DFT results

K$_2$AuCuSe$_2$ in C2/m was studied in PBEsol, where its bulk elastic modulus equals 18 GPa.
HgZn$_7$S$_8$ in P3m1 was studied in Stillinger-Weber (force field), where its bulk elastic modulus equals 76 GPa.
Mg2BeHgZn2Te4S2 in P1 was studied in PET-OMAD-S (machine-learned potential), where its bulk elastic modulus equals 49 GPa.
Within PBEsol, Al$_2$SiTe in I$\bar{4}$2d is found to have a bulk elastic modulus of 57 GPa.
Zr2Zn2Al3In in Fmmm was studied in HSE06, where its bulk elastic modulus equals 105 GPa.
Within MACE-MPA-0 (machine-learned potential), Y$_2$RuAl in P4/mmm is found to have a bulk elastic modulus of 84 GPa.
Within r²SCAN, Hg3S2Se in Cmc21 is found to have a bulk elastic modulus of 55 GPa.
BaCaZn2Ag2 in P-3m1 was studied in PBEsol, where its bulk elastic modulus equals 42 GPa.